Simulation summary

| crystal | space group | method | remark | magnetic moment per atom [μ_B/atom] |
|---|---|---|---|---|
| AlZnAsS | Pca2$_1$ | r2SCAN meta-GGA | - | 0.00 |
| Ni$_6$NbZr | Cmmm | DFT (PBEsol) | - | 0.00 |
| Zr$_2$Hf$_2$KN$_5$ | R$\bar{3}$m | r2SCAN+rVV10 | - | 0.00 |
| inverse spinel zinc orthostannate | P4$_1$22 | HSE06 hybrid DFT | - | 0.00 |
| ScHf3N4 | P-3m1 | r2SCAN meta-GGA | - | 0.00 |
| AlSI | Pca2$_1$ | HSE06+D3 | - | 0.00 |
| K2Nb3Se6 | P63/mcm | DFT (PBEsol) | - | 0.00 |
| ordered Zr$_{0.75}$Ti$_{0.25}$O$_2$ | I$\bar{4}$2m | r2SCAN meta-GGA | - | 0.00 |
| GaRh$_2$Mg | Fm$\bar{3}$m | r2SCAN meta-GGA | - | 0.00 |
| Bi(HSeO3)(SeO3) | Cmc21 | r2SCAN+D4 | - | 0.00 |
| W$_2$RbO$_5$ | Pnma | r2SCAN meta-GGA | - | 0.00 |
| ZnAgCaAs$_2$ | P3m1 | r2SCAN meta-GGA | - | 0.00 |
| RuTiCl$_7$ | Pnn2 | r2SCAN meta-GGA | the magnetic order is undecided | 0.11 |
| Ba13Ta16O48 | P-6m2 | r2SCAN meta-GGA | - | 0.00 |
| ordered BaGe$_{1.5}$Si$_{0.5}$ | Imm2 | r2SCAN+rVV10 | - | 0.00 |
| AgThCsPo$_3$ | Cmmm | r2SCAN+rVV10 | - | 0.00 |
| PtSbTe | P2$_1$3 | r2SCAN meta-GGA | - | 0.00 |
| AlNb$_3$Zr$_2$GeSi$_2$ | Pnma | r2SCAN meta-GGA | - | 0.00 |
| AlRh$_4$NbMg$_4$ | Cmmm | r2SCAN meta-GGA | - | 0.00 |
| BiTi$_2$ | I4/mmm | r2SCAN+rVV10 | the magnetic order is undecided | 0.00 |
| NiBiNaTeO$_6$ | P2$_1$ | r2SCANh | - | 0.00 |
| InAg$_{23}$BAs$_7$S$_{32}$ | Cm | r2SCANh | - | 0.00 |
| Tc3N | P-6m2 | r2SCAN meta-GGA | - | 0.00 |
| YK$_4$Sb$_3$Te$_8$ | P4$_3$32 | r2SCAN+rVV10 | - | 0.00 |